DFT results

crystal & space group & system & functional & remark & result \\
\hline
nickel(II) metaphosphate (NiP$_{2}$O$_{6}$) & C2/c & (11$\bar{1}$) surface plane, O termination above Ni (out of NiO), O, PO, O, O, O, PO, P (out of PO) and O, from the bulk band edges & r²SCAN+U & - & ionisation energy 9.13 eV \\
SrCa$_{2}$O$_{3}$ & P$\bar{3}$m1 & interstitial O (O$_{\mathrm{i}}$) & r²SCAN with HSE06 band edges & - & (+/0) charge transition level above the VBM 0.60 eV; donor ionization energy (+/0) 4.40 eV; (0/2-) charge transition level above the VBM 3.13 eV; (0/2-) charge transition level below the CBM 1.88 eV \\
monoclinic hafnium dioxide & - & defect pair of an Y dopant on a Hf site and a C dopant on an O site (YHf–CO) & r2SCAN & - & (3+/2+) charge transition level above the VBM 1.79 eV; (2+/0) charge transition level above the VBM 2.30 eV; (0/2-) charge transition level above the VBM 2.55 eV; (2-/3-) charge transition level above the VBM 2.92 eV \\
germanium(IV) sulfide (GeS$_{2}$) & I$\bar{4}$2d & S-on-Ge antisite defect (SGe) & r²SCAN with HSE06 band edges & - & ZPL for capture of a valence-band hole (initial charge state -1) 2.16 eV; relaxation energy E$_{rel}$ (hole capture, initial charge -1) 0.85 eV; average phonon energy ⟨ħω⟩ for hole trapping at a defect of charge -1 21 meV; lower bound on the HR factor for hole capture at charge -1 40.7; classical barrier height E$_{b}$ for nonradiative h⁺ capture at q = -1 0.51 eV; photoluminescence peak energy for radiative recombination of a valence-band hole with the defect in charge state -1 1.32 eV \\
Cs2KVF6 & R-3m & (11-20) surface, ending in 2 F over Cs2KVF2 & r²SCAN+U & - & occupied surface-state energy relative to the VBM 0.54 eV; half the trace of the surface stress tensor (tensile positive) 0.1 N/m \\
Zn5Se4S & R3m & interstitial H, in the growth that favours it most & r²SCAN with HSE06 band edges & - & defect formation energy at the valence band maximum (q = +1) 0.75 eV; defect formation energy at the valence band maximum (q = 0) 2.88 eV; defect formation energy at the valence band maximum (q = -1) 3.84 eV \\
Ca2YGa8 & Immm & (100) surface, ending in Ca2YGa8 over Ca2YGa8 & r2SCAN & - & half the trace of the surface stress tensor (tensile positive) 2.0 N/m \\
Mn$_{3}$Co$_{4}$Al(101) slab & I4/mmm & a half layer of Co termination above Al and, on the other side, a half layer of Co termination above Mn, Co and Mn & r2SCAN & - & averaged surface energy E$_{surf}$ 2.64 J/m^2; mean tensile surface stress τ (in-plane average) -0.6 N/m \\
BaTaF7 & Pa-3 & (100) surface, ending in F over F, F (out of TaF), F, Ta (out of TaF) and F & r2SCAN & - & occupied surface-state energy relative to the VBM 1.24 eV; half the trace of the surface stress tensor (tensile positive) -0.4 N/m \\
Cr$_{2}$Ga$_{0.5}$Al$_{0.5}$C & P6$_{3}$/mmc & random solid solution & r2SCAN & - & atomic volume 11.8 Å3/atom \\
CdBeTe$_{2}$ & I$\bar{4}$2d & Be monovacancy (VBe) & r²SCAN+rVV10 with HSE06 band edges & further charges may be stable & no. of unpaired electrons for defect charge +2 0.00; no. of unpaired electrons for defect charge +1 1; no. of unpaired electrons for defect charge -1 1; no. of unpaired electrons for defect charge -2 0.00 \\
BaYCo$_{2}$O$_{5}$ & Pmma & - & r2SCAN & - & net spin moment 0.00 μ_B/atom \\
Sr2GaSiP & P21/m & C on P's site & DD-RSH-CAM & - & acceptor ionization energy (0/-) 0.29 eV; (0/-) charge transition level below the CBM 0.14 eV \\
gallium(III) antimonide (GaSb) & - & defect pair of a Ga-on-Sb antisite defect and a Ga-on-Sb antisite defect (GaSb–GaSb) & HSE06 & shallow levels aren't counted & highest stable charge state q$_{max}$ -2 e; minimum stable defect charge q -3 e \\
LiNb0.875Ta0.125O3 & R3c & random alloy & r2SCAN & - & mean nearest-neighbor Nb–O bond distance 2.01 Å; mean nearest-neighbor Ta–O bond distance 2.00 Å \\
Zn$_{2}$SnSiP$_{4}$ & I$\bar{4}$ & Al dopant on a Si site (AlSi), at the chemical potential limit most favorable to the defect & r²SCAN with HSE06 band edges & - & defect formation energy at mid-gap -0.03 eV \\